First-principles data

formula; space group; system; functional; mean separation of the defect's chlorine atom from 2 neighbouring zirconium atoms [Å]
monoclinic zirconium oxide; P21/c; Cl_O, q = 0, 3-coordinate O site, point group C1; PBEsol at r²SCAN's lattice; 2.433